Calculated properties

Q: What does r²SCAN+rVV10 give for Ta₆TeSe₂ (C2/m)?
A: The product of resistivity and electron mean free path along the least favourable axis is 41.3 ×10⁻¹⁶ Ω m².

Q: What does r²SCAN+rVV10 shifted to the HSE06 gap give for BaAg2GeSe2S2 (Fmm2)?
A: The zero-frequency electronic refractive index is 2.53, the ε_∞ is 6.42, the optical constant n at 589 nm is 2.75, the long-wavelength Δn is 0.226, the 589 nm birefringence is 0.294 and the direct-transition absorption onset at α = 1 × 10⁴ cm⁻¹ is 2.50 eV.

Q: What does r²SCAN give for Hf₃C₂S (P6₃/mmc) (remark: metallic, and in good metals electrons carry most of the heat)?
A: The B/G is 1.38, the longitudinal speed of sound is 5.81 km s⁻¹, the shear sound velocity is 3.53 km s⁻¹, the average sound velocity is 3.90 km s⁻¹, the Debye temperature is 480 K and the κ_min is 1.2 W m⁻¹ K⁻¹.

Task: estimate the r²SCAN+rVV10 result for C₁₈H₁₇NO (P-1).
Answer: B/G 2.42, longitudinal speed of sound 3.85 km s⁻¹, shear sound velocity 1.99 km s⁻¹, average sound velocity 2.22 km s⁻¹, Debye temperature 323 K and κ_min 1.0 W m⁻¹ K⁻¹

Task: estimate the r²SCAN with spin–orbit coupling result for CaH₂F₄ (Fddd).
Answer: valence-band spin splitting 0.00 meV, spin-splitting parameter α of the valence band 0.00 eV Å, SOC-induced conduction-band spin splitting 0.00 meV and CB spin-splitting coefficient α 0.00 eV Å

Task: estimate the r²SCAN+rVV10 result for ZnC₄N₂F₁₈As₂ (P2₁/c).
Answer: energy above the ground-state hull 150 meV atom⁻¹, energy of cohesion 4.14 eV per atom and mass density 2.98 g/cc

Q: What does r²SCAN give for SrCuSi4O10 (P4/ncc)?
A: The modulus of rigidity is 38.9 GPa, the Young modulus is 103 GPa, the Poisson's ratio ν is 0.33, the mass density is 3.30 g/cc, the bulk modulus is 95.1 GPa and the universal anisotropy index A^U is 0.98.

Q: What does r²SCAN+rVV10 give for C₁₀H₁₀N₄O₈U (P-1)?
A: The NN O–H separation is 0.97 angstrom, the NN C–H separation is 1.08 angstrom, the NN C–O separation is 1.23 angstrom, the NN C–N separation is 1.33 angstrom and the NN U–O separation is 1.77 angstrom.

Q: What does r²SCAN give for In₂AgLa (Cmcm)?
A: The unscreened Drude plasma frequency ħω_p is 3.34 eV, the minimum Drude plasma frequency over polarization directions is 2.98 eV, the lowest volume plasmon energy E_p is 11.59 eV, the plasmonic FOM (−Re ε/Im ε) at 633 nm is 0.17, the fraction of incident sunlight absorbed by an opaque specimen is 42 % and the visible transmittance T_vis at a film thickness of 10 nm is 22 %.

Q: What does r²SCAN+rVV10 shifted to the HSE06 gap give for In₂ScTlBr₆ (R-3)?
A: The direct-transition absorption onset at α = 1 × 10⁴ cm⁻¹ is 3.31 eV, the computed onset–gap separation (E_onset − E_gap) is 0.07 eV, the direct-transition absorption onset at α = 10 × 10⁴ cm⁻¹ is 3.53 eV, the α at 589 nm (direct transitions only) is 0.00 per μm and the ideal solar cell efficiency for a 0.5 μm thick absorber with direct absorption only is 2.2 %.

Q: What does r²SCAN give for KAcPtO3 (C2/m)?
A: The band gap E_g neglecting spin-orbit coupling (r2SCAN) is 0.76 eV.

Q: What does r²SCAN give for Zn₃Y₂Ge₄ (Cmce)?
A: The absorption cross section per unit volume of a small sphere in water from 400 to 700 nm is 12 μm²/μm³ and the absorption cross section per unit volume of a small sphere in water from 700 to 1350 nm is 3.9 μm²/μm³.